{"compound": "Ru(0001) (clean)", "system": "band of the up-and-down vibration of H bonded to three Ru (mixed with the in-plane vibration of H bonded to three Ru; one mode per cell) at the reacting site before the step SiH3* → SiH2* + H* (earlier: SiH4 dissociates at its bond to H), cell covering 1.0 square nanometres", "method": "rev-vdW-DF2", "remark": "not checked against measurements; other bonds also changed, which the equation doesn't show", "out-of-plane IR intensity per cell [km/mol]": 0.0}
{"compound": "InGaZnO4", "space_group": "P2/m", "system": "Mg on Zn's site next to N on O's site, with its cations ordered, on the O site with 2 Ga + 2 Zn neighbours at a mean 1.99 Å, net spin 1 μB at charge +2 and 0 μB at charge +1, in a metastable form at charge +1", "method": "HSE06 + one-dimensional multiphonon theory", "remark": "one charge is never the lowest (negative U); the pair isn't bound at some charges; such values missed their lab check badly, and real capture can be far faster", "direct non-radiative multiphonon capture cross-section for holes at 300 K, defect initially in charge state +1 [cm²]": 6.5e-19, "direct non-radiative multiphonon capture cross-section for holes at 150 K, defect initially in charge state +1 [cm²]": 6.9e-20, "direct non-radiative multiphonon capture cross-section for holes at 450 K, defect initially in charge state +1 [cm²]": 1.7e-18, "hole capture coefficient Cp at 300 K by direct multiphonon capture, initial charge state +1 [cm³/s]": 5.3e-12, "thermal activation energy of σp near 300 K, hole capture by the defect in charge state +1 [eV]": 0.07}
{"compound": "bare NiAl(110)", "system": "ordered monolayer of the phosphonic acid C12H27O3P (R-PO(OH)2 → RPO3H* + ½ H2, R = dodecyl), 3.46 molecules per nm², 2 per cell", "method": "r2SCAN+rVV10 on rev-vdW-DF2 geometries", "remark": "not checked against measurements", "energy of reaction per attached molecule starting from the unfunctionalised substrate and the gas (negative if downhill) [eV]": -3.19, "bare-surface work function Φ0 [eV]": 4.87}
{"compound": "cubic Y2O3", "system": "Cu dopant on an Y site (Cu_Y), charge 0, spin 1, on the Y site with 6 O at a mean 2.28 Å, about S6 symmetry, nucleus: Y with 6 O at 2.24 to 2.33 Å, 3.97 Å from the atom with the most spin, mean of 6 alike", "method": "r2SCAN on HSE06 geometries", "net spin within the atom's Voronoi cell [electrons]": 0.003}